Calculated properties

Calculations on a defect pair of lithium in an interstitial position and barium substituting for hafnium in baddeleyite-type HfO2 (charge 0, spin 1/2, about C1 symmetry, nucleus: O with 1 Li at 1.96 Å, 2 Hf at 2.00 to 2.09 Å, 1 O at 2.06 Å and 1 Ba at 2.51 Å, 2.06 Å from the atom with the most spin) with HSE06 hybrid DFT (remark: this charge is never the stable one) yield a smallest-magnitude principal value of the ¹⁷O hyperfine tensor of -7.95 MHz, an intermediate-magnitude principal value of the ¹⁷O hyperfine tensor of -9.23 MHz, an oxygen-17 hyperfine interaction tensor eigenvalue farthest from zero of -192 MHz and a core spin-polarisation contribution to A_iso(¹⁷O) of 52.1 MHz.
With HSE06 hybrid DFT, we obtain for a defect pair of zirconium substituting for aluminum and zinc substituting for aluminum in wurtzite AlN (charge +1, spin 1/2, about Cs symmetry, nucleus: N with 3 Al at 1.85 to 1.88 Å and 1 Zn at 1.96 Å, 3.3 Å from the atom with the most spin, mean of 2 alike) a local p-channel spin population (PAW-sphere projection) of 0.040 electrons.
Calculations on the band of the N-H stretch of weakly hydrogen-bonded NH bonded to two Si (2 modes per cell) at the reacting site before the step Ru(chd)(CO)3 → Ru(chd)(CO)2* + CO (chd = 1,3-cyclohexadiene) on NH2/NH-terminated β-Si3N4(0001) (6.0 NH2 nm⁻², 6.0 NH nm⁻²) (1.5 nm² cell) with r²SCAN+rVV10 (remark: not checked against measurements) yield an infrared intensity per cell for polarization perpendicular to the surface of 22 km/mol.
With rev-vdW-DF2, we obtain for the reaction Pt(CH2CHCH2)2* → Pt(CH2CHCH2)* + CH2CHCH2* on Si-terminated PtSi(011) (axes b < a < c) precovered with 3.8 N(CH3)2 per nm² (1.58 nm² cell) a r(Pt···C) of the scissile bond in the transition structure of 2.60 Å, a transition-state imaginary-mode wavenumber with immobile slab atoms, sign dropped of 73 cm^-1, a net QTAIM charge on the adsorbate in the transition state of -1.32 e and a ZPVE correction to the forward barrier height of 0.00 eV.
Calculations on a Ga atom (bonded to 5 O; 3.81 Å from the defect) at an O vacancy with one H 3.7 Å away (charge -1; as H on metal; the missing O was bonded to 1 In, 1 Ga and 1 Zn; the metals nearest to the vacant site are In at 2.2 Å, In at 2.6 Å, Ga at 3.3 Å, Zn at 3.6 Å and Ga at 3.8 Å) in amorphous oxide with a metal composition of In:Ga:Zn = 2:1:1 with r2SCAN meta-GGA (remark: not checked against measurements; a learned potential made the glass; it may ionize in a larger cell; metals trap two of the electrons, and in HSE06 such forms are almost never as stable as charge +1; includes a lasting rearrangement of the glass; without the cell's charged background, about 0.2 eV higher per unit of positive charge; with the core hole its sign may differ) yield an initial-state ΔBE(Ga 1s) vs. the Ga mean in the defect-free film of -0.18 eV and an initial-state chemical shift of the Ga 1s XPS binding energy from the same atom's defect-free value of -0.01 eV.
Calculations on initially bare Si(111), with adatoms and rest atoms (2×2), after adsorbing 2.6 I per nm² (1.53 nm² cell) with r²SCAN+rVV10 (remark: a rebuilt layer, which a real surface needn't reach; from a provisional projection) yield a baseline mean ICOHP per surviving Si–Si back bond, prior to modification, surface Si that goes on to bond 1 added I of -4.80 eV and a bond-averaged ICOHP for intact back bonds from surface Si with 1 added I to neighboring Si, after modification of -4.87 eV.
Calculations on (CH3)3CNH2* dissociation to (CH3)3CNH* + H* on Br/Mo(110) with 5.3 Br atoms/nm² (1.12 nm² cell) with rev-vdW-DF2 (remark: this method missed its lab check on clean surfaces' barriers; the layer rearranges into a higher form than its reference, and a lower one may exist; any barrier to entering the layer is left out) yield a transition-state energy referenced to the vapour-phase reactant of 0.11 eV.
Calculations on iron substituting for silicon in 4H-SiC (4H polytype, hexagonal (h) Si site, charge +2, 2 unpaired electrons, no free-carrier scattering, 1e20 defects/cm³) with r²SCAN + T-matrix and Boltzmann transport (remark: this method missed its lab check on dopants that give free carriers; the defect's scattering is probably a little low; leaves out scattering by the defect's spin or reorientation) yield an average defect scattering rate of 2 THz phonons from the force-constant difference alone of 0.12 ns⁻¹, an average defect scattering rate of 3 THz phonons from the force-constant difference alone of 0.57 ns⁻¹, an average defect scattering rate of 4 THz phonons from the force-constant difference alone of 1.7 ns⁻¹, an average defect scattering rate of 6 THz phonons from the force-constant difference alone of 7.8 ns⁻¹, an average defect scattering rate of 8 THz phonons from the force-constant difference alone of 38 ns⁻¹ and an average defect scattering rate of 12 THz phonons from the force-constant difference alone of 69 ns⁻¹.
With transition-state theory on RPBE with PBEsol's prefactor, we obtain for an isolated Mn adatom at a close-packed step edge of Rh(100) (remark: the same calculation in r2SCAN+rVV10 missed its lab check on barriers) a jump rate per path parallel to the step at its foot, 25 °C of 140000 s⁻¹, a jump rate per path parallel to the step at its foot, 100 °C of 4.5e+06 s⁻¹, a jump rate per path parallel to the step at its foot, 250 °C of 2.3e+08 s⁻¹ and a jump rate per path parallel to the step at its foot, 400 °C of 2.1e+09 s⁻¹.
With HISS, we obtain for a substitutional chlorine impurity (Cl_O) in amorphous In-Ga-Zn-O of composition In:Ga:Zn = 1:2:1 (at an O site originally bonded to Ga at 1.84 Å, Ga at 1.87 Å, Zn at 2.33 Å) (remark: a learned potential made the glass; not checked against measurements; one site in one model) a Fermi level, counted upwards from the conduction band minimum, at which the ion takes two electrons and parts into a neutral O vacancy and a distant ion (charge +1) of 0.36 eV.
Calculations on monoclinic P21/c Hf0.5Zr0.5O2 with 6.25% cation-site Ca doping and 3.12% of O sites vacant for charge compensation (clamped to the polar phase's (001) plane at -2% biaxial strain, in its own lowest orientation, one quasi-random Hf15Zr15Ca2O62 cell) with r2SCAN meta-GGA (remark: not checked against measurements) yield a ΔE relative to the polar Pca2_1 film of -25.9 meV per formula unit.
With r²SCAN on HSE06 geometries, we obtain for a defect pair of nitrogen substituting for oxygen and boron substituting for magnesium in cubic MgO (space group Fm-3m, #225) (charge +1, spin 1/2, about Cs symmetry, nucleus: B with 2 O at 1.41 Å, 1 N at 1.44 Å and 3 Mg at 2.43 to 2.47 Å, part of the defect, 1.44 Å from the atom with the most spin) (remark: this charge is never the stable one) a C_Q(¹¹B) of 3.41 MHz and a spin-up minus spin-down electron count in the atom's Voronoi cell of -0.013 electrons.
With PBEsol ΔSCF on r²SCAN+rVV10 geometries, we obtain for an O atom (in a molecule with no bond to the surface; bonded to C and Si) of intact adsorbed SiMe3(OEt) on Ru(0001)-(2×2) with 0.25 ML of O in hcp sites (coverage 0.99 per nm²) (remark: not checked against measurements) a core-level O 1s binding-energy shift (relative to O bonded to C and Si in gaseous SiMe3(OEt), after adding the adsorbate-free surface's work function) of -0.37 eV.
Calculations on the nonpolar orthorhombic Pbcn polymorph of HfO2 at an Sc cation fraction of 6.25% and a compensating O-vacancy site fraction of 1.56% (clamped to the polar phase's (001) plane at -2% biaxial strain, in its own lowest orientation, one quasi-random Hf30Sc2O63 cell) with DFT (PBEsol) (remark: not checked against measurements) yield a smallest pseudocubic lattice constant of 4.917 Å, an intermediate pseudocubic lattice parameter of 5.117 Å and a longest pseudocubic lattice constant of 5.703 Å.
With r²SCAN+rVV10, we obtain for the reaction B-N + CH3OH → B-OCH3 + H-N of one molecule with one B-N bond in amorphous SiBCN with 8% H (modelled as Si28B24N54C8H10) (at one 1.43 Å bond picked as typical, with the attacked B bonded to 2 N and 1 C, and the leaving N to 2 B and 1 Si at angles of 107° and 120° to the bond, at the transition state) (remark: the glass is a bond-switching model; other bonds change too; the highest of 2 saddles; the H passes by way of another atom; the attacked bond doesn't fully break) an imaginary frequency (rest of the glass fixed) of 1614 cm^-1, a d(B–N) between the attacked and leaving atoms of 1.63 Å, a r(B_attacked–O_molecule) of 1.60 Å, a distance between the O of the molecule and the transferred H of 2.18 Å and a separation between the departing nitrogen and the hydrogen being transferred of 1.31 Å.
Calculations on lead substituting for zirconium in HfZrO4 (space group P21, #4) (an ordered alloy, with the pure elements as reservoirs) with r²SCAN with HSE06 band edges (remark: not checked against measurements) yield a formation energy (E_F = E_g/2) of 8.64 eV and a most stable charge state with the Fermi level at midgap of 0.00 e.